Computed values

F-43m CdTe containing 4.5×10²⁰ cm⁻³ of As_Te defects (3.12% of Te sites) (periodic dopant array, charge state q = 0, cell fixed to the undoped r2SCAN+rVV10 lattice, no SOC) was studied in LAK on r²SCAN geometries (remark: not checked against measurements), where its impurity potential seen by holes 0.18 eV from E$_V$ at a crystal momentum transfer of 0.48 Å⁻¹ (rms matrix element × V$_{cell}$) equals 76 eV Å³. Within r2SCAN, zinc-blende SiC (3C, F-43m) with 6.25% Be substitution on the Si sublattice (3.0×10²¹ dopants/cm³) (ordered doping, neutral -43m-symmetry centers, lattice parameters constrained to undoped r2SCAN values, excluding spin-orbit coupling) (remark: not checked against measurements; another form is close in energy, and other methods may prefer it) is found to have an impurity potential seen by holes 0.17 eV from E$_V$ at a crystal momentum transfer of 1.02 Å⁻¹ (rms matrix element × V$_{cell}$) of 69 eV Å³. GaAlAs2 (P-4m2) with C on 6.25% of the As sites (1.4×10²¹ cm⁻³) (ordered alloy, periodic array of neutral dopants, at the undoped r2SCAN lattice, no spin-orbit coupling) was studied in TASK on r²SCAN geometries (remark: not checked against measurements), where its impurity potential seen by holes 0.23 eV from E$_V$ at a crystal momentum transfer of 0.78 Å⁻¹ (rms matrix element × V$_{cell}$) equals 55 eV Å³. arsenic-doped γ-InSe, R3m, with As substituting for 2% of the Se atoms (3.4×10²⁰ /cm³) (bulk vdW solid, neutral dopant array, 3-fold In-coordinated site in the lower half of the layer (z), undoped-host lattice parameters from r2SCAN+rVV10, site point group 3m, SOC off) was studied in LAK on r²SCAN+rVV10 geometries (remark: not checked against measurements; another form is close in energy, and other methods may prefer it), where its impurity potential seen by holes 0.27 eV from E$_V$ at a crystal momentum transfer of 0.62 Å⁻¹ (rms matrix element × V$_{cell}$) equals 260 eV Å³. F-43m InSb containing 9.0×10²⁰ cm⁻³ of Zn_In defects (6.25% of In sites) (periodic dopant array, charge state q = 0, cell fixed to the undoped r2SCAN+rVV10 lattice, no SOC) was studied in TASK on r²SCAN geometries (remark: not checked against measurements), where its impurity potential seen by holes 0.27 eV from E$_V$ at a crystal momentum transfer of 0.68 Å⁻¹ (rms matrix element × V$_{cell}$) equals 43 eV Å³. Within r2SCAN, heavily nitrogen-doped ZnSe (F-43m, 1.4×10²¹ dopant atoms/cm³ on 6.25% of the selenium sites) (regularly spaced neutral dopants, constrained to the pristine r2SCAN cell, no SO coupling) (remark: not checked against measurements) is found to have an impurity potential seen by holes 0.21 eV from E$_V$ at a crystal momentum transfer of 0.78 Å⁻¹ (rms matrix element × V$_{cell}$) of 4 eV Å³. F-43m CdTe containing 4.5×10²⁰ cm⁻³ of P_Te defects (3.12% of Te sites) (periodic dopant array, charge state q = 0, cell fixed to the undoped r2SCAN+rVV10 lattice, no SOC) was studied in r2SCAN (remark: not checked against measurements), where its impurity potential seen by holes 0.18 eV from E$_V$ at a crystal momentum transfer of 0.48 Å⁻¹ (rms matrix element × V$_{cell}$) equals 47 eV Å³. SiGe (F-43m) with Zn on 6.25% of the Ge sites (1.5×10²¹ cm⁻³) (ordered alloy, periodic array of neutral dopants, at the undoped r2SCAN lattice, no spin-orbit coupling) was studied in TASK on r²SCAN geometries (remark: not checked against measurements), where its impurity potential seen by holes 0.36 eV from E$_V$ at a crystal momentum transfer of 0.80 Å⁻¹ (rms matrix element × V$_{cell}$) equals 180 eV Å³. AlP (F-43m) with C on 6.25% of the P sites (1.5×10²¹ cm⁻³) (periodic array of neutral dopants, at the undoped r2SCAN lattice, no spin-orbit coupling) was studied in TASK on r²SCAN geometries (remark: not checked against measurements), where its impurity potential seen by holes 0.16 eV from E$_V$ at a crystal momentum transfer of 0.81 Å⁻¹ (rms matrix element × V$_{cell}$) equals 25 eV Å³. heavily germanium-doped BAs (F-43m, 2.3×10²¹ dopant atoms/cm³ on 6.25% of the arsenic sites) (regularly spaced neutral dopants, constrained to the pristine r2SCAN cell, no SO coupling) was studied in TASK on r²SCAN geometries (remark: not checked against measurements), where its impurity potential seen by holes 0.52 eV from E$_V$ at a crystal momentum transfer of 0.93 Å⁻¹ (rms matrix element × V$_{cell}$) equals 81 eV Å³. Within TASK on r²SCAN geometries, heavily calcium-doped InP (F-43m, 1.2×10²¹ dopant atoms/cm³ on 6.25% of the indium sites) (periodic dopant array, charge state q = 0, cell fixed to the undoped r2SCAN+rVV10 lattice, no SOC) (remark: not checked against measurements) is found to have an impurity potential seen by holes 0.25 eV from E$_V$ at a crystal momentum transfer of 0.76 Å⁻¹ (rms matrix element × V$_{cell}$) of 42 eV Å³. CdTe (F-43m) with N on 3.12% of the Te sites (4.5×10²⁰ cm⁻³) (periodic array of neutral dopants, at the undoped r2SCAN+rVV10 lattice, no spin-orbit coupling) was studied in LAK on r²SCAN geometries (remark: not checked against measurements), where its impurity potential seen by holes 0.18 eV from E$_V$ at a crystal momentum transfer of 0.48 Å⁻¹ (rms matrix element × V$_{cell}$) equals 55 eV Å³. heavily silicon-doped BAs (F-43m, 2.3×10²¹ dopant atoms/cm³ on 6.25% of the arsenic sites) (regularly spaced neutral dopants, constrained to the pristine r2SCAN cell, no SO coupling) was studied in LAK on r²SCAN geometries (remark: not checked against measurements), where its impurity potential seen by holes 0.52 eV from E$_V$ at a crystal momentum transfer of 0.93 Å⁻¹ (rms matrix element × V$_{cell}$) equals 59 eV Å³. heavily carbon-doped BP (F-43m, 2.7×10²¹ dopant atoms/cm³ on 6.25% of the phosphorus sites) (regularly spaced neutral dopants, constrained to the pristine r2SCAN cell, no SO coupling) was studied in TASK on r²SCAN geometries (remark: not checked against measurements), where its impurity potential seen by holes 0.48 eV from E$_V$ at a crystal momentum transfer of 0.98 Å⁻¹ (rms matrix element × V$_{cell}$) equals 2 eV Å³.